Simulation summary

## gas-phase dissociative ionization e⁻ + GeCl(NMe2) → Ge(NMe2) + Cl⁺ + 2 e⁻
PBE0-D3(BJ)//ωB97X-D3(BJ) results
remark: not checked against measurements
thermochemical threshold energy at 0 K: 17.16 eV

## dissociative electron attachment to gas-phase CHI yielding CH⁻ + I
CCSD(T)//ωB97X-D3(BJ) results
remark: not checked against measurements; a ground state's spin is unsure; spin-contaminated
thermochemical threshold energy at 0 K: 1.44 eV

## the gas-phase ion-pair formation e⁻ + V(O)Me3 → V(O)Me2⁻ + CH3⁺ + e⁻
PBE0-D3(BJ)//ωB97X-D3(BJ) results
remark: not checked against measurements
thermochemical threshold energy at 0 K: 10.76 eV

## gas-phase ion-pair formation e⁻ + OSiMe3 → SiMe3⁺ + O⁻ + e⁻, parent molecule: trimethylsiloxyl radical
r2SCAN-D4//ωB97X-D3(BJ) results
remark: not checked against measurements
thermochemical threshold energy at 0 K: 9.81 eV

## the gas-phase dissociative ionization e⁻ + GeF3 → GeF2⁺ + F + 2 e⁻
B2GP-PLYP-D3(BJ)//ωB97X-D3(BJ) results
remark: not checked against measurements
thermochemical threshold energy at 0 K: 14.36 eV

## gas-phase DI process e⁻ + In(OAc)<sub>3</sub> → 2e⁻ + In(OAc)<sub>2</sub>⁺ + OAc
ωB97M-V//ωB97X-D3(BJ) results
remark: not checked against measurements
thermochemical threshold energy at 0 K: 11.11 eV

## gas-phase negative ion formation via e⁻ + RuH(PF<sub>3</sub>)<sub>2</sub> → Ru(PF<sub>3</sub>)<sub>2</sub> + H⁻
PBE0-D3(BJ)//ωB97X-D3(BJ) results
remark: not checked against measurements; a ground state's spin is unsure
thermochemical threshold energy at 0 K: 2.13 eV

## electron-impact ion-pair formation from gas-phase PtF<sub>2</sub> giving PtF⁺ and F⁻
B2GP-PLYP-D3(BJ)//ωB97X-D3(BJ) results
remark: not checked against measurements; a ground state's spin is unsure
thermochemical threshold energy at 0 K: 11.05 eV

## gas-phase ion-pair formation e⁻ + Hthd → (CH3)2CC(OH)CHC(O)C(CH3)3⁺ (rearranged) + CH3⁻ + e⁻, parent molecule: 2,2,6,6-tetramethyl-3,5-heptanedione (enol)
PBE0-D3(BJ)//ωB97X-D3(BJ) results
remark: not checked against measurements
thermochemical threshold energy at 0 K: 8.79 eV

## gas-phase electron-impact dissociative ionization e + GeHF<sub>3</sub> → GeHF<sub>2</sub>⁺ + F + 2e
CCSD(T)//ωB97X-D3(BJ) results
remark: not checked against measurements
thermochemical threshold energy at 0 K: 14.51 eV

## the gas-phase dissociative ionization e⁻ + Hf(MeCp)2Me(OMe) → Hf(MeCp)Me(OMe) + MeCp⁺ + 2 e⁻
r2SCAN-D4//ωB97X-D3(BJ) results
remark: not checked against measurements; a ground state's spin is unsure
thermochemical threshold energy at 0 K: 11.67 eV

## the gas-phase dissociative ionization e⁻ + SiMe(NC4H8) → Si(NC4H8)⁺ + CH3 + 2 e⁻, ligand: pyrrolidino
r2SCAN-D4//ωB97X-D3(BJ) results
remark: not checked against measurements
thermochemical threshold energy at 0 K: 9.25 eV

## the gas-phase dissociative electron attachment e⁻ + iPr-fmd → (CH3)2CHNCHNC(CH3)2⁻ + H, parent molecule: the neutral radical of the N,N'-diisopropylformamidinato ligand
r2SCAN-D4//ωB97X-D3(BJ) results
remark: not checked against measurements
thermochemical threshold energy at 0 K: 1.41 eV

## gas-phase dissociative ionization e⁻ + TiMeCl3 → TiMeCl2⁺ + Cl + 2 e⁻
r2SCAN-D4//ωB97X-D3(BJ) results
remark: not checked against measurements
thermochemical threshold energy at 0 K: 12.47 eV

## gas-phase electron-impact dissociative ionization e + InClBr<sub>2</sub> → InClBr⁺ + Br + 2e
PBE0-D3(BJ)//ωB97X-D3(BJ) results
remark: not checked against measurements
thermochemical threshold energy at 0 K: 11.10 eV

## gas-phase dissociative electron attachment e⁻ + ZnMe(SiMe3) → Zn(SiMe3)⁻ + CH3
PBE0-D3(BJ)//ωB97X-D3(BJ) results
remark: not checked against measurements
thermochemical threshold energy at 0 K: 2.09 eV